According to r²SCAN+rVV10, Ce2OSBr2 (Pmc21) has a net moment of 0.00 μB/atom. According to r2SCAN meta-GGA, Y6Sc2Mg (#136) has a net moment of 0.12 μB/atom. At the r2SCAN meta-GGA level, LiYbF4 (I41/a) shows a net moment of 0.17 μB/atom. At the r2SCAN meta-GGA level, Zr2TiPd3 (#74) shows a net moment of 0.00 μB/atom. According to r2SCAN meta-GGA, Ti2V2Zn (#139) has a net moment of 0.00 μB/atom. At the r2SCAN meta-GGA level, La4Ti2O4Se5 (Cmc21) shows a net moment of 0.00 μB/atom. According to r²SCAN+rVV10, Na3LaCe2Se6 (#12) has a net moment of 0.00 μB/atom. At the r2SCAN meta-GGA level, FeRhF (P2/m) shows a net moment of 0.00 μB/atom. According to r²SCAN+U, CsVF4 (#13) has a net moment of 0.00 μB/atom. At the r2SCAN meta-GGA level, Sr2RuNbO6 (#87) shows a net moment of 0.10 μB/atom. At the r2SCAN meta-GGA level, Sr2RuIrO6 (#148) shows a net moment of 0.30 μB/atom. At the r²SCAN+U level, AuCr(SO4)2 (#12) shows a net moment of 0.00 μB/atom. At the r2SCAN meta-GGA level, ZrNi8 (#139) shows a net moment of 0.37 μB/atom. According to r2SCAN meta-GGA, AgCu2F5 (#63) has a net moment of 0.00 μB/atom. At the r2SCAN meta-GGA level, Ba6InGa (I4/mmm) shows a net moment of 0.00 μB/atom. At the r2SCAN meta-GGA level, Y2VIr4Si3 (#115) shows a net moment of 0.12 μB/atom. According to r²SCAN+rVV10, MnThTe3 (#63) has a net moment of 0.00 μB/atom. According to r2SCAN meta-GGA, HfNi6Ga (P4/mmm) has a net moment of 0.07 μB/atom. At the r²SCAN+rVV10 level, AuSe2O5 (#15) shows a net moment of 0.00 μB/atom. At the r2SCAN meta-GGA level, Sr8MgGa2 (#12) shows a net moment of 0.00 μB/atom. At the r²SCAN+rVV10 level, Na2CaNpCl8 (#10) shows a net moment of 0.25 μB/atom. At the r2SCAN meta-GGA level, Na4CrNp3N8 (#12) shows a net moment of 0.44 μB/atom. According to r2SCAN meta-GGA, L12 VCo3 has a net moment of 0.46 μB/atom. According to r2SCAN meta-GGA, VWP4 (#8) has a net moment of 0.10 μB/atom. At the r2SCAN meta-GGA level, Ti2RhCu (I4/mmm) shows a net moment of 0.09 μB/atom. According to r²SCAN+rVV10, Pd3CrTe8 (C2/m) has a net moment of 0.00 μB/atom. At the r2SCAN meta-GGA level, Sc2Mn4Al3C3 (C2/c) shows a net moment of 0.12 μB/atom. According to r²SCAN+rVV10, ThHBr2 (#160) has a net moment of 0.00 μB/atom. According to r2SCAN meta-GGA, Co5PtS8 (F-43m) has a net moment of 0.07 μB/atom. At the r²SCAN+U level, Mn3(SeO3)3·H2O (#2) shows a net moment of 0.00 μB/atom. At the r²SCAN+rVV10 level, Cs2Na2USe4 (#12) shows a net moment of 0.00 μB/atom. According to r2SCAN meta-GGA, Ba3Sr3PuO8 (#166) has a net moment of 0.27 μB/atom.